First-principles data

compound	case	functional	remark	result
the aqueous oxidation of the Ge-Si bond of Ge(OH)3-SiH3 (a cluster model of SiGe) by H2O2	3 further explicit waters, etchant at 1 mol/L, multistep oxidation	ωB97M-V/SMD//B3LYP-D4	this method missed its lab check	reactant-complex free energy at 25 °C, referenced to the free reactants 18.8 kJ/mol; ΔG$_{TS1}$ vs. isolated reactants (Si–O bond making plus 2 H transfers, T = 25 °C) 74.3 kJ/mol; G(INT1) − G(separated reactants) at 25 °C with the bond intact 73.1 kJ/mol; Gibbs free energy of TS2 (Ge–Si bond cleavage with H transfer) relative to the separated reactants at 25 °C 78.0 kJ/mol; Gibbs free energy of the second intermediate (bond cleaved, nothing in its place) relative to the separated reactants at 25 °C -14.1 kJ/mol; G(TS3) − ΣG(isolated reactants) for Si–O bond making with H transfer at 25 °C 37.9 kJ/mol
Hf–N hydrolysis step in wet etching of surface-oxidized hafnium nitride by aqueous acid (H$_{3}$O⁺ on the Hf(OH)$_{3}$-NH$_{2}$ cluster)	3 further explicit waters, etchant at 1 mol/L, hydrolysis	r2SCAN-D4/SMD//B3LYP-D4	this method missed its lab check; includes the metal's uptake of water; the metal may hold too few waters	reactant-complex free energy at 25 °C, referenced to the free reactants -135.2 kJ/mol; relative Gibbs free energy of the Hf–N cleavage TS at 25 °C (separated reactants = 0) -89.1 kJ/mol; Gibbs free energy of the product complex relative to the separated reactants at 25 °C -132.7 kJ/mol
hydrolytic cleavage of the tin–oxygen bond of the SnO$_{2}$ model compound Sn(OH)$_{3}$-OSn(OH)$_{3}$ by H$_{3}$O⁺ in aqueous acid	6 further explicit waters, etchant at 1 mol/L, hydrolysis	ωB97M-V/SMD//B3LYP-D4	this method missed its lab check; includes the metal's uptake of water; the metal may hold too few waters; forms with a further bridge, which can be much lower, were left out	reactant-complex free energy at 25 °C, referenced to the free reactants -92.6 kJ/mol; relative Gibbs free energy of the Sn–O cleavage TS at 25 °C (separated reactants = 0) -50.0 kJ/mol; Gibbs free energy of the product complex relative to the separated reactants at 25 °C -50.3 kJ/mol
the aqueous cleavage of the Hf-O bond of Hf(OH)3-OHf(OH)3 (a cluster model of HfO2) by water	3 further explicit waters, in pure water, hydrolysis	ωB97M-V/C-PCM//B3LYP-D4	this method missed its lab check; includes the metal's uptake of water; the metal may hold too few waters; forms with a further bridge, which can be much lower, were left out	reactant-complex free energy at 25 °C, referenced to the free reactants -156.7 kJ/mol; relative Gibbs free energy of the Hf–O cleavage TS at 25 °C (separated reactants = 0) -89.4 kJ/mol; Gibbs free energy of the product complex relative to the separated reactants at 25 °C -106.4 kJ/mol
Si–N bond cleavage in Si(OSiH$_{3}$)$_{2}$(OH)-NHSiH$_{3}$ (silicon oxynitride cluster model) by H2O in aqueous solution	3 further explicit waters, in pure water, associative path	r2SCAN-D4/SMD//B3LYP-D4	this method missed its lab check	reactant-complex free energy at 25 °C, referenced to the free reactants 7.1 kJ/mol; ΔG$_{TS1}$ relative to the sum of the isolated reactants (Si–O bond making, T = 25 °C) 48.5 kJ/mol; Gibbs free energy at 25 °C of adduct intermediate Int1 referenced to the infinitely separated reactants 45.9 kJ/mol; ΔG(IM2) relative to isolated reactants (adduct, T = 25 °C) 67.8 kJ/mol; Gibbs free energy change for forming the third intermediate (adduct) from the isolated reactants at 25 °C 19.2 kJ/mol; Gibbs free energy of the product complex relative to the separated reactants at 25 °C -24.8 kJ/mol
the aqueous cleavage of the Si-O bond of Si(OH)3-OSiH3 (a cluster model of SiO2) by water (helped by NH3)	3 further explicit waters, etchant at 1 mol/L, associative path	r2SCAN-D4/SMD//B3LYP-D4	this method missed its lab check	reactant-complex free energy at 25 °C, referenced to the free reactants 0.4 kJ/mol; Gibbs free energy difference ΔG at 25 °C of transition state 1 (Si-O formation accompanied by H transfer) with respect to the sum of the isolated reactants 46.0 kJ/mol; free energy of the adduct intermediate relative to the isolated reactants at 25 °C 32.8 kJ/mol; G$_{rel}$(TS2) at 25 °C (Si–O bond rupture, isolated reactants = 0) 53.2 kJ/mol; Gibbs free energy of the product complex relative to the separated reactants at 25 °C 4.2 kJ/mol
Si-Si bond-breaking attack of OH⁻(aq) on the SiH$_{2}$(OH)-SiH$_{2}$SiH$_{3}$ cluster model of silicon	3 further explicit waters, etchant at 1 mol/L, associative path	PBE0-D3(BJ)/SMD//B3LYP-D4	this method missed its lab check	reactant-complex free energy at 25 °C, referenced to the free reactants -16.6 kJ/mol; ΔG$_{TS1}$ relative to the sum of the isolated reactants (Si–O bond making, T = 25 °C) 36.0 kJ/mol; Gibbs free energy at 25 °C of adduct intermediate Int1 referenced to the infinitely separated reactants 16.5 kJ/mol; relative free energy of the bond-cleaved second intermediate bearing a new group on its center (25 °C, sum of isolated reactants set to zero) -16.1 kJ/mol; G(TS3, H transfer) − G(isolated reactants) at 25 °C -9.8 kJ/mol; Gibbs free energy of the product complex relative to the separated reactants at 25 °C -85.2 kJ/mol
the aqueous cleavage of the Si-N bond of SiH2(NH2)-NHSiH3 (a cluster model of hydrogen-rich nitride or polysilazane) by water (helped by H3PO4)	3 further explicit waters, etchant at 1 mol/L, associative path	ωB97M-V/C-PCM//B3LYP-D4	this method missed its lab check	reactant-complex free energy at 25 °C, referenced to the free reactants 12.0 kJ/mol; ΔG$_{TS1}$ relative to the sum of the isolated reactants (Si–O bond making, T = 25 °C) 17.2 kJ/mol; Gibbs free energy at 25 °C of adduct intermediate Int1 referenced to the infinitely separated reactants -18.9 kJ/mol; ΔG(separated reactants → TS2) at 25 °C with 2 H transfers in TS2 16.4 kJ/mol; ΔG(IM2) relative to isolated reactants (adduct, T = 25 °C) -29.8 kJ/mol; relative Gibbs energy of the third transition state (Si-O bond formation, 25 °C, separated reactants = 0) -1.8 kJ/mol
OH⁻-mediated Si–N bond breaking in the Si(OH)$_{3}$-NH$_{2}$ cluster model of silicon nitride in water	4 further explicit waters, etchant at 1 mol/L, associative path	PBE0-D3(BJ)/SMD//B3LYP-D4	this method missed its lab check	reactant-complex free energy at 25 °C, referenced to the free reactants -10.2 kJ/mol; Gibbs free energy difference ΔG at 25 °C of transition state 1 (Si-O formation accompanied by H transfer) with respect to the sum of the isolated reactants 44.5 kJ/mol; Gibbs free energy at 25 °C of adduct intermediate Int1 referenced to the infinitely separated reactants 14.4 kJ/mol; Gibbs free energy of the second transition state (H transfer) relative to the separated reactants at 25 °C 29.7 kJ/mol; ΔG(IM2) relative to isolated reactants (adduct, T = 25 °C) 0.8 kJ/mol; Gibbs free energy change for forming the third intermediate (adduct) from the isolated reactants at 25 °C -8.3 kJ/mol
aqueous-phase hydrolysis of the Si-Ge linkage by water in the Si(GeH$_{3}$)F$_{2}$-GeH$_{3}$ cluster representing SiGe	3 further explicit waters, in pure water, associative path	PBE0-D3(BJ)/SMD//B3LYP-D4	this method missed its lab check	reactant-complex free energy at 25 °C, referenced to the free reactants 23.3 kJ/mol; ΔG$_{TS1}$ vs. isolated reactants (Si–O bond making plus 2 H transfers, T = 25 °C) 48.0 kJ/mol; Gibbs free energy at 25 °C of adduct intermediate Int1 referenced to the infinitely separated reactants 28.1 kJ/mol; G$_{rel}$(TS2) at 25 °C (Si–Ge bond rupture, isolated reactants = 0) 61.9 kJ/mol; relative free energy of the bond-cleaved second intermediate bearing a new group on its center (25 °C, sum of isolated reactants set to zero) 41.4 kJ/mol; Gibbs free energy of the product complex relative to the separated reactants at 25 °C -75.3 kJ/mol
reaction Si(OSiH$_{3}$)$_{3}$-OH + HF + HCl (aq, Si-O cleavage, SiO$_{2}$ cluster model)	3 further explicit waters, etchant at 1 mol/L, its parts already together, associative path	ωB97M-V/SMD//B3LYP-D4	this method missed its lab check	reactant-complex free energy at 25 °C, referenced to the free reactants 23.4 kJ/mol; Gibbs free energy difference ΔG at 25 °C of transition state 1 (Si-F formation accompanied by H transfer) with respect to the sum of the isolated reactants 63.4 kJ/mol; Gibbs free energy at 25 °C of adduct intermediate Int1 referenced to the infinitely separated reactants 45.5 kJ/mol; ΔG(IM2) relative to isolated reactants (adduct, T = 25 °C) 40.4 kJ/mol; Gibbs free energy change for forming the third intermediate (adduct) from the isolated reactants at 25 °C 40.3 kJ/mol; ΔG(separated reactants → adduct Int4) at 25 °C 32.2 kJ/mol
Ge-H oxidation of Ge(GeH$_{3}$)$_{3}$-H (Ge cluster model) by CH3COOOH(aq)	3 further explicit waters, etchant at 1 mol/L, one-step oxidation	ωB97M-V/C-PCM//B3LYP-D4	this method missed its lab check	reactant-complex free energy at 25 °C, referenced to the free reactants 37.5 kJ/mol; Gibbs free energy of the product complex relative to the separated reactants at 25 °C -325.4 kJ/mol
aqueous-phase oxidation of SiH$_{2}$(SiH$_{3}$)-SiH$_{3}$ (a model cluster for silicon) by HO$_{2}$⁻ at the Si-Si bond	3 further explicit waters, etchant at 1 mol/L, multistep oxidation	LC-ωPBE-D3(BJ)/SMD//B3LYP-D4	this method missed its lab check	reactant-complex free energy at 25 °C, referenced to the free reactants 29.6 kJ/mol; ΔG$_{TS1}$ relative to the sum of the isolated reactants (Si–O bond making, T = 25 °C) 33.0 kJ/mol; free energy ΔG$_{int}$ at 25 °C of the reaction intermediate prior to bond scission relative to the free reactants 26.0 kJ/mol; Gibbs free energy of TS2 (Si–O bond formation, Si–Si and O–O bond cleavage) relative to the separated reactants at 25 °C 72.5 kJ/mol; Gibbs free energy of the product complex relative to the separated reactants at 25 °C -482.7 kJ/mol
Si-O bond breaking by HF(aq) in SiO$_{2}$ modeled as a Si(OSiH$_{3}$)$_{3}$-OSiH$_{3}$ cluster	3 further explicit waters, etchant at 1 mol/L, associative path	LC-ωPBE-D3(BJ)/SMD//B3LYP-D4	this method missed its lab check	reactant-complex free energy at 25 °C, referenced to the free reactants 35.8 kJ/mol; Gibbs free energy difference ΔG at 25 °C of transition state 1 (Si-F formation accompanied by H transfer) with respect to the sum of the isolated reactants 68.8 kJ/mol; Gibbs free energy at 25 °C of adduct intermediate Int1 referenced to the infinitely separated reactants 66.8 kJ/mol; ΔG(IM2) relative to isolated reactants (adduct, T = 25 °C) 53.4 kJ/mol; Gibbs free energy of the product complex relative to the separated reactants at 25 °C 33.4 kJ/mol
aqueous cleavage of the Si-O bond of Si(OH)2-O in the ring Si(OH)2O(SiH2O)4 (a cluster model of SiO2) by acid hydrolysis with H3O⁺	3 further explicit waters, etchant at 1 mol/L, associative path	ωB97M-V/C-PCM//B3LYP-D4	this method missed its lab check; probably too high, as the hydronium must stay beside the bond	reactant-complex free energy at 25 °C, referenced to the free reactants 31.0 kJ/mol; ΔG$_{TS1}$ relative to the sum of the isolated reactants (Si–O bond making, T = 25 °C) 81.0 kJ/mol; Gibbs free energy at 25 °C of adduct intermediate Int1 referenced to the infinitely separated reactants 84.6 kJ/mol; Gibbs free energy of the second transition state (H transfer) relative to the separated reactants at 25 °C 91.8 kJ/mol; ΔG(IM2) relative to isolated reactants (adduct, T = 25 °C) 83.9 kJ/mol; TS3 free energy relative to infinitely separated reactants (Si–O scission with 2 H transfers, T = 25 °C) 94.5 kJ/mol
the aqueous cleavage of the Si-H bond of SiH(SiH3)2-H (a cluster model of silicon) by F⁻	no further explicit waters, etchant at 1 mol/L	ωB97M-V/SMD//B3LYP-D4	this method missed its lab check; with so few waters the separated reactants lie too high, so the etchant seems too reactive	reactant-complex free energy at 25 °C, referenced to the free reactants 16.3 kJ/mol; Gibbs free energy of the product complex relative to the separated reactants at 25 °C 62.2 kJ/mol
the aqueous cleavage of the Si-Si bond of SiH2(OH)-Si(OH)3 (a cluster model of silicon) by OH⁻	3 further explicit waters, etchant at 1 mol/L, associative path	DLPNO-CCSD(T)/CBS//B3LYP-D4 plus ωB97M-V/SMD solvation	this method missed its lab check	reactant-complex free energy at 25 °C, referenced to the free reactants -17.0 kJ/mol; ΔG$_{TS1}$ vs. isolated reactants (Si–O bond making plus 2 H transfers, T = 25 °C) 20.7 kJ/mol; Gibbs free energy at 25 °C of adduct intermediate Int1 referenced to the infinitely separated reactants 7.7 kJ/mol; Gibbs energy change from the separated reactants to transition state 2 (Si–Si bond scission) at 25 °C 39.2 kJ/mol; relative free energy of the bond-cleaved second intermediate bearing a new group on its center (25 °C, sum of isolated reactants set to zero) 11.6 kJ/mol; G(TS3, H transfer) − G(isolated reactants) at 25 °C 14.9 kJ/mol
reaction of the OH⁻ anion with AlF$_{2}$(H$_{2}$O)–OAl(OH)$_{2}$(H$_{2}$O) (model compound for Al$_{2}$O$_{3}$) that cleaves the Al–O linkage in water	3 further explicit waters, etchant at 1 mol/L, hydrolysis	LC-ωPBE-D3(BJ)/SMD//B3LYP-D4	this method missed its lab check; includes the metal's uptake of water; the metal may hold too few waters; forms with a further bridge, which can be much lower, were left out	reactant-complex free energy at 25 °C, referenced to the free reactants -53.8 kJ/mol; relative Gibbs free energy of the Al–O cleavage TS at 25 °C (separated reactants = 0) -35.2 kJ/mol; Gibbs free energy of the product complex relative to the separated reactants at 25 °C -51.2 kJ/mol
cleavage of the Zn–O bond in the Zn(OH)(H$_{2}$O)$_{2}$–OIn(OH)$_{2}$(H$_{2}$O) cluster (a model of In, Ga, Zn or Sn oxide, e.g. IGZO or ITO) by aqueous HF$_{2}$⁻	3 further explicit waters, etchant at 1 mol/L, a path on which the metal first binds the new group	r2SCAN-D4/SMD//B3LYP-D4	this method missed its lab check; includes the metal's uptake of water; the metal may hold too few waters; forms with a further bridge, which can be much lower, were left out	reactant-complex free energy at 25 °C, referenced to the free reactants -40.1 kJ/mol; ΔG$_{TS1}$ relative to the sum of the isolated reactants (Zn–F bond making, T = 25 °C) -10.0 kJ/mol; G$_{rel}$ of the 1st intermediate (intact bond, new metal-bound group other than H2O, T = 25 °C, referenced to separated reactants) -52.1 kJ/mol; Gibbs free energy change ΔG on going from the separated reactants to the second TS (Zn–F bond formation) at 25 °C -35.1 kJ/mol; free energy of intermediate 2, with the bond unbroken and a new non-aqua ligand on the metal centre, relative to the isolated reactants at 25 °C -42.0 kJ/mol; free energy at 25 °C of the third activated complex (cleavage of the Zn-O bond) with the separated reactants taken as zero -13.5 kJ/mol
hydrolytic cleavage of the germanium–oxygen bond of the GeO$_{2}$ model compound Ge(OH)$_{3}$-OGe(OH)$_{3}$ by H$_{3}$O⁺ in aqueous acid	3 further explicit waters, etchant at 1 mol/L, associative path	LC-ωPBE-D3(BJ)/SMD//B3LYP-D4	this method missed its lab check; probably too high, as the hydronium must stay beside the bond	reactant-complex free energy at 25 °C, referenced to the free reactants 32.6 kJ/mol; Gibbs free energy at 25 °C of adduct intermediate Int1 referenced to the infinitely separated reactants 56.7 kJ/mol; ΔG(IM2) relative to isolated reactants (adduct, T = 25 °C) 55.4 kJ/mol; G(TS3, H transfer) − G(isolated reactants) at 25 °C 58.8 kJ/mol; Gibbs free energy change for forming the third intermediate (adduct) from the isolated reactants at 25 °C 57.4 kJ/mol; Gibbs free energy of the fourth transition state (Ge-O bond cleavage) relative to the separated reactants at 25 °C 56.1 kJ/mol
reaction of the OH⁻ anion with Si(CH$_{3}$)$_{2}$(NH$_{2}$)–NHSiH$_{3}$ (model compound for SiCN) that cleaves the Si–N linkage in water	3 further explicit waters, etchant at 1 mol/L, associative path	r2SCAN-D4/SMD//B3LYP-D4	this method missed its lab check	reactant-complex free energy at 25 °C, referenced to the free reactants 27.5 kJ/mol; ΔG$_{TS1}$ relative to the sum of the isolated reactants (Si–O bond making, T = 25 °C) 69.3 kJ/mol; free energy of the adduct intermediate relative to the isolated reactants at 25 °C 62.4 kJ/mol; Gibbs free energy of TS2 (Si–N bond cleavage with H transfer) relative to the separated reactants at 25 °C 74.4 kJ/mol; Gibbs free energy of the product complex relative to the separated reactants at 25 °C -21.2 kJ/mol
F⁻-induced Nb–N scission under aqueous conditions in the NbO(OH)2-NHNbO(OH)2 cluster model of an oxidized niobium nitride surface	extra explicit waters: 3, etchant: 1 M, path: new group binds to the metal first	ωB97M-V/SMD//B3LYP-D4	this method missed its lab check; includes the metal's uptake of water; the metal may hold too few waters; forms with a further bridge, which can be much lower, were left out	reactant-complex free energy at 25 °C, referenced to the free reactants -45.9 kJ/mol; ΔG$_{TS1}$ relative to the sum of the isolated reactants (Nb–F bond making, T = 25 °C) -40.5 kJ/mol; relative Gibbs energy ΔG of the intermediate (bond uncleaved, incoming non-water group bound to the metal, 25 °C, separated reactants as zero) -96.6 kJ/mol; Gibbs free energy of the product complex relative to the separated reactants at 25 °C -128.0 kJ/mol
Si(OH)F$_{2}$-H + HO$_{2}$⁻ reaction (Si–H oxidation in water)	3 further explicit waters, etchant at 1 mol/L, multistep oxidation	r2SCAN-D4/SMD//B3LYP-D4	this method missed its lab check	reactant-complex free energy at 25 °C, referenced to the free reactants -30.8 kJ/mol; free energy of the adduct intermediate relative to the isolated reactants at 25 °C -45.7 kJ/mol; ΔG‡ of TS2 for H transfer with O–H formation, Si–H cleavage and O–O cleavage at 25 °C, measured from the separated reactants -25.0 kJ/mol; Gibbs free energy of the product complex relative to the separated reactants at 25 °C -490.3 kJ/mol
the aqueous cleavage of the Ge-O bond of Ge(OH)2F-OSiH3 (a cluster model of SiGe's oxide) by OH⁻	3 further explicit waters, etchant at 1 mol/L, associative path	PBE0-D3(BJ)/SMD//B3LYP-D4	this method missed its lab check	reactant-complex free energy at 25 °C, referenced to the free reactants -24.7 kJ/mol; ΔG$_{TS1}$ vs. isolated reactants (Ge–O bond making plus 2 H transfers, T = 25 °C) 4.6 kJ/mol; free energy of the adduct intermediate relative to the isolated reactants at 25 °C -55.9 kJ/mol; G$_{rel}$(TS2) at 25 °C (Ge–O bond rupture, isolated reactants = 0) -12.0 kJ/mol; Gibbs free energy of the product complex relative to the separated reactants at 25 °C -43.1 kJ/mol